Computed values

[PET-OMat-S (machine-learned potential)] Au2AlInO4 in R-3m, on the lattice of Au2AlGaO4: bulk modulus B = 208 GPa
[DFT (r2SCAN)] Fe3Co2PtNi2 in Fmmm (remark: doubtful: it relaxed to a cell whose proportions differ from the given one's by over 8%): bulk modulus B = 200 GPa
[DFT-PBEsol] Re5Ta4Ti in P4/mmm, on the lattice of TiTa4Mn5: bulk modulus B = 498 GPa
[DFT (r2SCAN)] Cu2Ga2Sr in P4/nmm: bulk modulus B = 70 GPa
[PET-OMAD-S (machine-learned potential)] AuGa12PtSr2 in I4/mmm: bulk modulus B = 67 GPa
[DFT-PBEsol] GaIn2Zr3 in P4/mmm: bulk modulus B = 108 GPa
[PET-OMAD-S (machine-learned potential)] ordered TaW0.5Mo0.5N2 in P3m1: bulk modulus B = 338 GPa
[MACE-MPA-0 (machine-learned potential)] C4Hf2NbSi in P3m1: bulk modulus B = 140 GPa
[DFT-PBEsol] ClCu in F-43m, on the lattice of CuBr: bulk modulus B = 24 GPa; vs experiment: unstrained ClCu (sphalerite, F-43m): bulk modulus = 39.3 GPa
[DFT (r2SCAN)] In3S4 in Cmmm: bulk modulus B = 60 GPa
[SevenNet-0+D3(BJ) (machine-learned potential)] ordered Ga0.8In0.2As0.4Sb0.6 in Imm2: bulk modulus B = 48 GPa
[DFT-PBEsol] Co3GeMn2 in P-3m1, at 6 GPa: bulk modulus B = 256 GPa
[DFT (r2SCAN)] double perovskite BiCl6Cs2Cu: bulk modulus B = 34 GPa
[MACE-MPA-0 (machine-learned potential)] BiIn2LaSe4 in P2/m: bulk modulus B = 33 GPa
[PET-MAD-S 1.6 (machine-learned potential)] PbSb2SrZn in Cmc2_1: bulk modulus B = 35 GPa
[DFT (r2SCAN)] L12-ordered AgCu3, on the lattice of PdCu3: bulk modulus B = 179 GPa
[DFT-PBEsol] ordered Ga0.5Al0.5P in C2/m: bulk modulus B = 78 GPa
[PET-OMat-S (machine-learned potential)] AgAuSn4 in C2/m: bulk modulus B = 57 GPa
[DFT-PBEsol] MnMoP2 in P6_3/mmc: bulk modulus B = 205 GPa
[MEAM (force field)] Fe2Mn2Ni3 in Imm2: bulk modulus B = 165 GPa
[PET-OMat-S (machine-learned potential)] ordered Zn0.5Hg0.5SiP2 in I-4: bulk modulus B = 78 GPa
[DFT-PBEsol] Zr in Fm-3m: bulk modulus B = 96 GPa; vs experiment: Zr (P63/mmc): bulk modulus = 89 GPa
[DFT (r2SCAN)] NbRhNi2 in P4/mmm: bulk modulus B = 242 GPa
[PET-OMat-S (machine-learned potential)] AlMn3Mo2 in Cmmm: bulk modulus B = 225 GPa
[SevenNet-0 (machine-learned potential)] BaIO6Sc in P312: bulk modulus B = 68 GPa
[DFT-PBEsol] AgMgP in P4/nmm: bulk modulus B = 88 GPa
[MACE-MPA-0 (machine-learned potential)] CaHPZn in P6_3mc: bulk modulus B = 65 GPa
[PET-OMAD-S (machine-learned potential)] CsCl-type AlRu: bulk modulus B = 205 GPa; vs experiment: bulk modulus = 208 GPa
[DFT-PBEsol] AlMoNb2 in P4/mmm: bulk modulus B = 183 GPa
[DFT-PBEsol] Sr3Bi2 in R-3c: bulk modulus B = 24 GPa
[EAM (force field)] AlPt4 in I4/m: bulk modulus B = 253 GPa
[MACE-MPA-0 (machine-learned potential)] Co4Ni3 in I4/mmm: bulk modulus B = 215 GPa